According to LMBJ, LiMgFeO3 in Imm2 (remark: doubtful) has a hole mass (harmonic mean over directions) of 1.907 m_e.
At the MS-B86bl level, ZnGeS3 in R-3 shows a hole mass (harmonic mean over directions) of 0.475 m_e.
According to WC, CdTiO3 in I4/mcm has a hole mass (harmonic mean over directions) of 1.785 m_e.
According to LDA, TlInF2 in Amm2 has a hole mass (harmonic mean over directions) of 0.522 m_e.
According to GGA-PBEsol, In4GaN5 in R-3m (remark: doubtful: the gap is so narrow that the bands may be inverted) has a hole mass (harmonic mean over directions) of 0.603 m_e.
According to GLLB-SC, Cd2ZnS2Se in Imm2 has a hole mass (harmonic mean over directions) of 0.341 m_e.
At the r²SCAN level, Cd3STe2 in Imm2 shows a hole mass (harmonic mean over directions) of 0.234 m_e.
According to GGA-PBEsol, Mg2MoO5 in Cmcm has a hole mass (harmonic mean over directions) of 1.755 m_e.
According to r²SCAN+D4, C4H9NS3 in P212121 has a hole mass (harmonic mean over directions) of 1.754 m_e.
According to r²SCAN, Ba3SrNi4O8 in Imm2 (-1% uniaxial strain along [001]) (remark: doubtful) has a hole mass (harmonic mean over directions) of 1.358 m_e.
At the LDA level, GaAlAs2 in P-4m2 (+3.6% shear strain between [100] and [001]) shows a hole mass (harmonic mean over directions) of 0.159 m_e, an energy relative to the unstrained cell of 5.089 meV/atom and a shear stress of 2.034 GPa.
At the HSE level, NaBaCdSb in F-43m (remark: doubtful) shows a hole mass (harmonic mean over directions) of 0.432 m_e.
At the GGA-PBEsol level, Sr2BiSbO6 in C2/m (remark: doubtful) shows a hole mass (harmonic mean over directions) of 1.111 m_e.
According to vdW-DF3-opt2, BaSr3O3 in Ima2 (remark: doubtful) has a hole mass (harmonic mean over directions) of 1.035 m_e.
According to GGA-PBEsol, Ag3Zn2F7 in I4/mmm (at 16 GPa) has a hole mass (harmonic mean over directions) of 2.604 m_e.
According to r²SCAN, Bi3SbV4O16 in P2 (+1.6% biaxial strain in the (100) plane) (remark: doubtful: two programs disagree under PBEsol) has a hole mass (harmonic mean over directions) of 1.395 m_e.
According to rev-vdW-DF2, TiZr2S5Se in Cm has a hole mass (harmonic mean over directions) of 0.362 m_e.
At the TPSS level, Sr2MoO5 in I4mm (remark: doubtful) shows a hole mass (harmonic mean over directions) of 4.627 m_e.
According to r²SCAN, SbIn3Te6 in P21/m has a hole mass (harmonic mean over directions) of 0.578 m_e.
According to r²SCAN, high-pressure clinoenstatite (MgSiO3) in C2/c (-1% biaxial strain in the (100) plane) (remark: doubtful) has a hole mass (harmonic mean over directions) of 2.505 m_e.
At the GLLB-SC level, Cd2GeTe4 in I-42m shows a hole mass (harmonic mean over directions) of 0.305 m_e.
At the GGA-PBEsol level, AlO in P41212 (on the lattice of GaO) shows a hole mass (harmonic mean over directions) of 2.074 m_e, a shear modulus (Hill average) of 40.33 GPa, a Young's modulus (Hill average) of 103.8 GPa, an elastic constant C11 of 103.1 GPa and an elastic constant C12 of 66.33 GPa.
At the GGA-PBEsol level, KNaSr2Cl6 in R3 (-2.4% biaxial strain in the (10-10) plane, other dimensions held) shows a hole mass (harmonic mean over directions) of 1.422 m_e, an energy relative to the unstrained cell of 6.217 meV/atom and a mean in-plane stress, positive in tension of -1.251 GPa.
At the r²SCAN level, SrCaTiO4 in Cmcm (remark: doubtful) shows a hole mass (harmonic mean over directions) of 1.430 m_e.